DFT results

Antimony substituting for selenium (SbSe) in CdRb2Se2O6 (R-3m) (1 in every 6 substituted) was studied in r2SCAN, where its net spin moment of the cell equals 1 μB and its largest spin moment on one atom equals 0.181 μB.

Within r2SCAN, iron substituting for cobalt (FeCo) in CoCu2SiO5 (C2/m) (1 in every 4 substituted) is found to have a net spin moment of the cell of 21 μB and a largest spin moment on one atom of 3.847 μB.

Nickel substituting for silver (NiAg) in monoclinic silver carbonate (1 in every 12 substituted) was studied in LDA (remark: doubtful), where its net spin moment of the cell equals 0.000 μB and its largest spin moment on one atom equals 0.000 μB.

Sulfur substituting for bromine (SBr) in RbCsBrI (P4/mmm) (1 in every 8 substituted) was studied in LDA, where its net spin moment of the cell equals 1 μB and its largest spin moment on one atom equals 0.893 μB.

Within PBEsol, tellurium substituting for sulfur (TeS) (site 2 of 3) in wurtzite-stannite MnCu2SiS4 (1 in every 16 substituted) is found to have a net spin moment of the cell of 20 μB and a largest spin moment on one atom of 4.068 μB.

A neutral In-on-Sb antisite (site 1 of 3) in In3Al4As4Sb3 (Cm) (42-atom cell) was studied in r2SCAN (remark: doubtful: the moment doesn't fit the electron count, so bands are partly filled on this k-mesh), where its net spin moment of the cell equals 1.111 μB and its largest spin moment on one atom equals 0.127 μB.

Sc substituting for V in Li3VOF5 (P1) (1 in 4) was studied in PBEsol, where its net spin moment of the cell equals 2 μB and its largest spin moment on one atom equals 0.543 μB.

Within WC, gold substituting for scandium (AuSc) in 2H-CuScO2 (P6_3/mmc) (1 in every 8 substituted) (remark: doubtful: the moment doesn't fit the electron count, so bands are partly filled on this k-mesh) is found to have a net spin moment of the cell of 1.625 μB and a largest spin moment on one atom of 0.593 μB.

Neutral interstitial oxygen (O_{i}) in AlIn3Cu4O8 (C2/m) (simulation box of 32 atoms) was studied in r2SCAN+D4, where its net spin moment of the cell equals 2 μB and its largest spin moment on one atom equals 0.412 μB.

A neutral tin-on-lithium antisite defect (SnLi) (site 1 of 2) in wurtz-kesterite SnCoLi2S4 (simulation box of 32 atoms) was studied in r2SCAN+rVV10, where its net spin moment of the cell equals 11 μB and its largest spin moment on one atom equals 2.415 μB.

Within GAM, the neutral oxygen vacancy (VO) (next to 2 Fe) in Fe2MgBa3O9 (P-3m1) (simulation box of 30 atoms) is found to have a net spin moment of the cell of 0.000 μB and a largest spin moment on one atom of 3.126 μB.

Chromium substituting for nickel (CrNi) in wolframite-type nickel molybdate (1 in every 4 substituted) was studied in PBEsol+U (remark: not the ground state; doubtful), where its net spin moment of the cell equals 2 μB and its largest spin moment on one atom equals 2.935 μB.

A neutral Sn-on-S antisite (next to 3 Pb and 2 Sn) in Pb3SnS4 (Amm2) (24-atom cell) was studied in LDA, where its net spin moment of the cell equals 0.015 μB and its largest spin moment on one atom equals 0.003 μB.

Within PBEsol, manganese substituting for germanium (MnGe) in scheelite zirconium germanate (25% Mn doping) is found to have a net spin moment of the cell of 3 μB and a largest spin moment on one atom of 2.397 μB.

Within revTPSS, oxygen substituting for hydrogen (OH) (site 1 of 2) in MgCsH3 (R-3m) (3.7% O doping) is found to have a net spin moment of the cell of 0.997 μB and a largest spin moment on one atom of 0.328 μB.

Hg substituting for Ag in Ag2MnF5 (C2/c) (1 in 8) was studied in LDA, where its net spin moment of the cell equals 1 μB and its largest spin moment on one atom equals 3.822 μB.

Within r2SCAN, tin substituting for aluminum (SnAl) in AlAgSiO4 (I-4) (1 in every 5 substituted) is found to have a net spin moment of the cell of 0.964 μB and a largest spin moment on one atom of 0.219 μB.

Bismuth substituting for germanium (BiGe) in willemite-type zinc germanate (1 in every 6 substituted) was studied in LDA, where its net spin moment of the cell equals 0.925 μB and its largest spin moment on one atom equals 0.219 μB.

Nitrogen substituting for oxygen (NO) (site 15 of 15) in Al10Ge2O19 (Cmc2_1) (1 in every 38 substituted) was studied in LDA, where its net spin moment of the cell equals 1 μB and its largest spin moment on one atom equals 0.517 μB.

Gallium substituting for magnesium (GaMg) (site 1 of 2) in β-magnesium molybdate (1 in every 8 substituted) was studied in PBEsol, where its net spin moment of the cell equals 0.936 μB and its largest spin moment on one atom equals 0.082 μB.

Within N12, arsenic substituting for tellurium (AsTe) in ZnFr2Te2 (C2/c) (1 in every 12 substituted) is found to have a net spin moment of the cell of 1 μB and a largest spin moment on one atom of 0.293 μB.

Rhenium substituting for manganese (ReMn) in AlMn4W (F-43m) (1 in every 16 substituted) was studied in MS-PBEl (remark: doubtful), where its net spin moment of the cell equals 15.11 μB.

Fe substituting for Ni in Ta2Rh5Ni (Pbam) (1 in 4) was studied in HSE06 (remark: doubtful), where its net spin moment of the cell equals 8.422 μB.

Within r2SCAN+rVV10, fluorine substituting for oxygen (F_{O}) (4-fold site) in VKS2O8 (R-3) (1 in every 32 substituted) is found to have a net spin moment of the cell of 9 μB and a largest spin moment on one atom of 1.909 μB.